Simulation summary

## Zn3Ni2La [P6/mmm, #191]
r2SCAN meta-GGA results
computed band gap: 0.00 eV

## Hf2Ge [I4/mcm, #140]
RPBE results
adsorption energy of H by RPBE: -1.04 eV

## V12NiGa3 [Pmmm]
r2SCAN meta-GGA results
remark: the magnetic order is undecided
net moment: 0.00 μB per atom

## Ir7Fe [Fm-3m, #225], neutral missing iron atom (v_{Fe})
r2SCAN meta-GGA results
change of the net moment by a vacancy: 4.53 μB

## RuTaB [Pmma, #51], (311) face
r2SCAN+rVV10 results
surface energy: 3.20 J/m²

## ordered W0.5Mo0.5Si2 [P4/mmm, #123]
r2SCAN meta-GGA results
volume: 13.4 Å³ per atom

## NiPd3Sb2 [Cmc21]
r2SCAN meta-GGA results
volume: 16.8 Å³ per atom

## alumotantite (aluminum tantalate)
the study of doping limits (r2SCAN, against HSE06's band edges) results
n-type doping limit below the conduction-band bottom: 0.14 eV
p-type doping limit above the valence-band top: 1.59 eV

## molybdenum sulfide selenide [P-3m1, #164]
optB86b-vdW results
density: 5.96 g/cm³
energy above competing phases: 10 meV/atom

## WLiSbO6 [Pna21, #33]
derived from HSE06, and from the study of self-trapping (r2SCAN, with the carrier's self-interaction removed) results
computed band gap less the depth of the self-trapped hole's level: 1.98 eV

## NaGeSbO5 [C2/c, #15]
HSE06 hybrid DFT results
computed least direct gap: 4.10 eV
computed band gap with spin-orbit coupling: 4.10 eV

## inverse spinel nickel ferrite [Imma, #74], (110) face
r2SCAN+U results
adsorption energy of CO on a metal or metalloid ion: -0.58 eV

## GdInO3 [P63cm], (11-20) surface
r2SCAN meta-GGA results
surface energy: 0.98 J/m²

## defect chalcopyrite zinc indium selenide, (100) face
r2SCAN meta-GGA results
surface energy: 0.48 J/m²

## Dy3Sb5O12 [I-43m]
r2SCAN meta-GGA results
energy of formation: -2.43 eV per atom

## Ir2NiTi [P4/mmm, #123]
r2SCAN meta-GGA results
density: 15.23 g/cm³
energy above competing phases: 4 meV/atom
cohesive energy: 6.58 eV/atom
states at Fermi level: 0.54 per eV per atom